Crystal & Symmetry & Theory & Result \\
\hline
Ca2CoIr3 & R-3m & DFT-r2SCAN & average Bader charge of Ca 1.35 e; average Bader charge of Co 0.09 e; average Bader charge of Ir -0.93 e \\
C$_{24}$H$_{12}$Br$_{2}$F$_{8}$N$_{6}$O$_{2}$ & No. 2 & r²SCAN+rVV10 & average Bader charge of C 0.39 e; average Bader charge of H 0.19 e; average Bader charge of O -0.79 e; average Bader charge of N -0.80 e; average Bader charge of Br 0.06 e; average Bader charge of F -0.68 e \\
CaLaPt$_{10}$ & No. 47 & DFT-r2SCAN & average Bader charge of Ca 1.51 e; average Bader charge of La 1.81 e; average Bader charge of Pt -0.33 e \\
MnFePd$_{4}$ & No. 65 & DFT-r2SCAN & average Bader charge of Mn 0.89 e; average Bader charge of Fe 0.71 e; average Bader charge of Pd -0.40 e \\
LaPdSi$_{2}$ & No. 63 & DFT-r2SCAN & average Bader charge of La 1.53 e; average Bader charge of Pd -1.16 e; average Bader charge of Si -0.19 e \\
Na$_{2}$TcCl$_{2}$F$_{4}$ & No. 12 & DFT-r2SCAN & average Bader charge of Na 0.91 e; average Bader charge of Tc 2.20 e; average Bader charge of Cl -0.59 e; average Bader charge of F -0.71 e \\
CaGa$_{2}$(SeO$_{3}$)$_{4}$ & No. 2 & DFT-r2SCAN & average Bader charge of Ca 1.70 e; average Bader charge of Ga 2.05 e; average Bader charge of Se 2.09 e; average Bader charge of O -1.18 e \\
Ba2NiP3 & P21/c & DFT-r2SCAN & average Bader charge of Ba 1.31 e; average Bader charge of Ni -0.16 e; average Bader charge of P -0.82 e \\
La$_{2}$RhAu$_{3}$Zn$_{4}$ & No. 115 & DFT-r2SCAN & average Bader charge of La 1.65 e; average Bader charge of Rh -0.66 e; average Bader charge of Au -1.15 e; average Bader charge of Zn 0.20 e \\
Mg$_{6}$Pt$_{2}$Sn & No. 71 & DFT-r2SCAN & average Bader charge of Mg 1.46 e; average Bader charge of Pt -3.25 e; average Bader charge of Sn -2.27 e \\
UCo & No. 199 & DFT-r2SCAN & average Bader charge of U 0.67 e; average Bader charge of Co -0.67 e \\
Sr$_{2}$Ir$_{2}$O$_{7}$ & No. 227 & DFT-r2SCAN & average Bader charge of Sr 1.60 e; average Bader charge of Ir 2.05 e; average Bader charge of O -1.04 e \\
C$_{8}$H$_{20}$AuF$_{6}$N$_{4}$P & No. 12 & r²SCAN+rVV10 & average Bader charge of N -1.30 e; average Bader charge of H 0.10 e; average Bader charge of Au 0.15 e; average Bader charge of C 0.51 e; average Bader charge of P 4.00 e; average Bader charge of F -0.83 e \\
Ba$_{3}$Ag$_{2}$ & No. 139 & r²SCAN+rVV10 & average Bader charge of Ba 0.88 e; average Bader charge of Ag -1.32 e \\
Sc2MgPt4Ga & R-3m & DFT-r2SCAN & average Bader charge of Sc 1.69 e; average Bader charge of Mg 1.62 e; average Bader charge of Pt -1.40 e; average Bader charge of Ga 0.62 e \\
α-LiAlO$_{2}$ & No. 166 & DFT-r2SCAN & average Bader charge of Li 0.90 e; average Bader charge of Al 2.58 e; average Bader charge of O -1.74 e \\
Sc$_{7}$GaS$_{5}$ & No. 63 & DFT-r2SCAN & average Bader charge of Sc 1.49 e; average Bader charge of Ga -2.16 e; average Bader charge of S -1.65 e \\
NiAs-type PtSn & No. 194 & DFT-r2SCAN & average Bader charge of Pt -0.92 e; average Bader charge of Sn 0.92 e \\
CuAuBi & No. 164 & r²SCAN+rVV10 & average Bader charge of Cu 0.20 e; average Bader charge of Au -0.59 e; average Bader charge of Bi 0.40 e \\
La$_{2}$AuAl$_{3}$ & No. 69 & DFT-r2SCAN & average Bader charge of La 1.44 e; average Bader charge of Au -2.18 e; average Bader charge of Al -0.24 e \\
Fe2Co2Al & R-3m & DFT-r2SCAN & average Bader charge of Fe -0.02 e; average Bader charge of Co -0.86 e; average Bader charge of Al 1.76 e \\
LiPbRhF$_{6}$ & No. 163 & DFT-r2SCAN & average Bader charge of Li 0.92 e; average Bader charge of Pb 1.67 e; average Bader charge of Rh 1.66 e; average Bader charge of F -0.71 e \\
PrCrO4 & I41/amd & r²SCAN+U & average Bader charge of Pr 2.31 e; average Bader charge of Cr 2.12 e; average Bader charge of O -1.11 e \\
Sr$_{2}$MgRh$_{2}$ & No. 71 & DFT-r2SCAN & average Bader charge of Sr 1.23 e; average Bader charge of Mg 1.30 e; average Bader charge of Rh -1.88 e \\
Eu2(CN2)Cl2 & C2/m & DFT-r2SCAN & average Bader charge of Eu 1.60 e; average Bader charge of C 1.72 e; average Bader charge of N -1.64 e; average Bader charge of Cl -0.81 e \\
Ag$_{5}$PdSe$_{5}$ & No. 12 & DFT-r2SCAN & average Bader charge of Ag 0.36 e; average Bader charge of Pd 0.31 e; average Bader charge of Se -0.42 e \\
SrPdTl$_{2}$ & No. 63 & DFT-r2SCAN & average Bader charge of Sr 1.38 e; average Bader charge of Pd -0.75 e; average Bader charge of Tl -0.31 e \\
MgCu4ZnIn2 & P4/mmm & DFT-r2SCAN & average Bader charge of Mg 1.59 e; average Bader charge of Cu -0.45 e; average Bader charge of Zn 0.21 e; average Bader charge of In -0.01 e \\
Th4Sb3N4 & Amm2 & DFT-r2SCAN & average Bader charge of Th 2.33 e; average Bader charge of Sb -0.78 e; average Bader charge of N -1.74 e \\
SrZn$_{2}$Bi$_{2}$ & No. 139 & r²SCAN+rVV10 & average Bader charge of Sr 1.43 e; average Bader charge of Zn -0.08 e; average Bader charge of Bi -0.63 e \\
Nb3Mn8Si & P3m1 & DFT-r2SCAN & average Bader charge of Nb 0.77 e; average Bader charge of Mn -0.22 e; average Bader charge of Si -0.58 e \\
SrZrO3 & Cmcm & DFT-r2SCAN & average Bader charge of Sr 1.62 e; average Bader charge of Zr 2.65 e; average Bader charge of O -1.42 e \\